DFT results

single Rh adatom at a B-type step on Rh(111) with Sb in every other edge site by transition-state theory on RPBE with PBEsol's prefactor (remark: the same calculation in r2SCAN+rVV10 missed its lab check on barriers; the adatom is metastable, as it's lower once it enters or rearranges the surface; the added element's arrangement is assumed) → terrace site-to-site jump frequency per path at 25 °C 1.2e+09 s⁻¹, terrace site-to-site jump frequency per path at 100 °C 5.5e+09 s⁻¹, terrace site-to-site jump frequency per path at 250 °C 3e+10 s⁻¹, terrace site-to-site jump frequency per path at 400 °C 7.8e+10 s⁻¹
isolated Mo adatom at an Bi-alloyed close-packed step edge on Mo(110) (Bi in alternate edge sites) by transition-state theory on PBEsol with r2SCAN+rVV10's prefactor (remark: the same calculation in r2SCAN+rVV10 missed its lab check on barriers; the adatom is metastable, as it's lower once it enters or rearranges the surface; the added element's arrangement is assumed) → terrace site-to-site jump frequency per path at 25 °C 630 s⁻¹, terrace site-to-site jump frequency per path at 100 °C 51000 s⁻¹, terrace site-to-site jump frequency per path at 250 °C 7.6e+06 s⁻¹, terrace site-to-site jump frequency per path at 400 °C 1.2e+08 s⁻¹
single Cu adatom at a B-type step on Cu(111) with Ni in every other edge site by transition-state theory on r2SCAN+rVV10 (remark: this method missed its lab check on barriers; the added element's arrangement is assumed; only a scale, as the barrier is under 3 kT) → terrace site-to-site jump frequency per path at 25 °C 1.3e+11 s⁻¹, terrace site-to-site jump frequency per path at 100 °C 2.2e+11 s⁻¹, terrace site-to-site jump frequency per path at 250 °C 4.1e+11 s⁻¹, terrace site-to-site jump frequency per path at 400 °C 5.8e+11 s⁻¹
a single Cu adatom at a B step (with a triangular microfacet) of Ir(111) by transition-state theory on PBEsol with r2SCAN+rVV10's prefactor (remark: the same calculation in r2SCAN+rVV10 missed its lab check on barriers; only a scale, as the barrier is under 3 kT) → terrace site-to-site jump frequency per path at 400 °C 1.2e+11 s⁻¹
single Ir adatom at an A step (with a square microfacet) of Ru(0001) by transition-state theory on RPBE with PBEsol's prefactor (remark: the same calculation in r2SCAN+rVV10 missed its lab check on barriers) → terrace site-to-site jump frequency per path at 25 °C 150 s⁻¹, terrace site-to-site jump frequency per path at 100 °C 18000 s⁻¹, terrace site-to-site jump frequency per path at 250 °C 3.9e+06 s⁻¹, terrace site-to-site jump frequency per path at 400 °C 7.9e+07 s⁻¹
a single Ag adatom at an A step (with a square microfacet) of Co(0001) by transition-state theory on r2SCAN+rVV10 with RPBE's prefactor (remark: this method missed its lab check on barriers; only a scale, as the barrier is under 3 kT) → terrace site-to-site jump frequency per path at 25 °C 1.2e+11 s⁻¹, terrace site-to-site jump frequency per path at 100 °C 1.7e+11 s⁻¹, terrace site-to-site jump frequency per path at 250 °C 2.7e+11 s⁻¹, terrace site-to-site jump frequency per path at 400 °C 3.4e+11 s⁻¹
single Cu adatom at an A step (with a square microfacet) of Al(111) by transition-state theory on r2SCAN+rVV10 (remark: this method missed its lab check on barriers; only a scale, as the barrier is under 3 kT) → terrace site-to-site jump frequency per path at 25 °C 4.7e+11 s⁻¹, terrace site-to-site jump frequency per path at 100 °C 6.6e+11 s⁻¹, terrace site-to-site jump frequency per path at 250 °C 9.7e+11 s⁻¹, terrace site-to-site jump frequency per path at 400 °C 1.2e+12 s⁻¹